Calculations on Ru growth on Ru(0001) by thermal ALD, half-cycle A: RuF₅, half-cycle B: HCHO (doses: 10 Pa for 2 s then 100 Pa for 10 s, with 5 s purges) with a mean-field microkinetic model on optB88-vdW//rev-vdW-DF2 (worse than guessing on published processes) (remark: this model missed its lab check; no growth of Ru; that may be false, as this functional puts deposition too far uphill) yield a net Ru growth per cycle (100 °C) of 0.074 atoms/nm².
Calculations on thermal ALD of RuSi on Ru/Si-terminated CsCl-type RuSi(110) from Ru(tmm)(CO)3, then Si3H8 (doses: 10 Pa for 2 s then 100 Pa for 10 s, with 5 s purges, tmm: trimethylenemethane) with a mean-field microkinetic model on RPBE//rev-vdW-DF2 (worse than guessing on published processes) (remark: this model missed its lab check; the model has no sink for the precursor's carbon, so any that stays limits growth; no growth of RuSi; that may be false, as this functional puts deposition too far uphill) yield a net Ru growth per cycle (400 °C) of 0.00 atoms/nm² and a net Si growth per cycle (400 °C) of 0.00 atoms/nm².